Computed values

compound; space group; expt.; method; remark; result
strontium palladium rhodium oxide (Sr₂PdRhO₆); #12; -; DFT (r2SCAN); -; average spin moment per Rh atom including induced moments 1 Bohr magnetons
Hf4MnPd; P4/mmm; -; DFT (r2SCAN); -; "modulus of the Mn atomic spin moment with SO coupling 3.80 Bohr magnetons; total spin magnetic moment with spin-orbit coupling 3.64 μB per formula unit"
BaMo₂O₂(P₂O₇)₂; #14; -; r2SCAN+U; -; "mean Bader charge on barium atoms 1.75 e; mean Bader charge on molybdenum atoms 2.73 e; mean Bader charge on phosphorus atoms 3.88 e; mean Bader charge on oxygen atoms -1.42 e"
cesium palladium antimonide (Cs₆PdSb₂); #166; -; r2SCAN+rVV10; -; density of states at the Fermi level with spin-orbit coupling 0.04 per eV per atom
BaAg4Te3; P4/mmm; -; r2SCAN+rVV10; -; "shear elastic modulus 13.5 GPa; Young's modulus 37.0 GPa; Poisson coefficient 0.37; mass per unit volume 7.28 g/cm3; bulk modulus under hydrostatic loading 48.9 GPa; universal elastic anisotropy (AU) 0.55"
Pt6CuGa2; P42/mnm; -; DFT (r2SCAN); -; "5d orbital population per Pt atom (occupied states) 9.0; occupied Pt 5d band centre relative to EF -3.37 eV; 3d orbital population per Cu atom (occupied states) 9.7; occupied Cu 3d band centre relative to EF -2.58 eV; 4s orbital population per Ga atom (occupied states) 1.2; occupied Ga 4s band centre relative to EF -7.86 eV"
NiGaAl; Pnma; -; DFT (r2SCAN); -; "interband part of Im ε(ω) at a photon energy of 3 eV 13; interband part of Im ε(ω) at a photon energy of 5 eV 9.1"
calcium indium gallium sulfide (Ca₂InGaS₅); #36; -; DFT (r2SCAN); -; "mean Bader charge on calcium atoms 1.56 e; mean Bader charge on indium atoms 1.42 e; mean Bader charge on gallium atoms 1.30 e; mean Bader charge on sulfur atoms -1.17 e"
kambaldaite (NaNi₄(CO₃)₃(OH)₃·3H₂O); -; refractive index 1.65 (kambaldaite, at 589 nm, in the basal plane), refractive index 1.69 (kambaldaite, at 589 nm, along c); r2SCAN+U+rVV10 shifted to the HSE06 gap; -; "ordinary refractive index at 589 nm 1.68; refractive index for 589 nm light polarised parallel to the c-axis 1.71"
Tl2MnF5; P4/mmm; -; r2SCAN+U; -; "electron DOS mass mde 2.0 m₀; NC (300 K) 6.9e+19 per cm³; separation between the lowest conduction band and the next one of the same spin 1.25 eV; hole eff. mass 2.9 m₀; DOS effective mass m*_DOS (holes) 13 m₀; NV (300 K) 1.2e+21 per cm³"
Ca-Pd-In compound CaPd₅In₇; #44; -; DFT (r2SCAN); -; "calcium 3d density of states at the Fermi energy per eV per calcium atom 0.36; palladium 4d density of states at the Fermi energy per eV per palladium atom 0.27; indium 5s density of states at the Fermi energy per eV per indium atom 0.070; indium 5p density of states at the Fermi energy per eV per indium atom 0.39"
Sc3PtAu2; P4/mmm; -; DFT (r2SCAN); metallic, and in good metals electrons carry most of the heat; "ratio of bulk to shear moduli (K/G) 3.08; speed of sound (longitudinal) 4.13 km s⁻¹; transverse sound velocity 1.97 km s⁻¹; mean sound speed 2.21 km s⁻¹; θD 248 K; κph,min 0.63 W/m-K"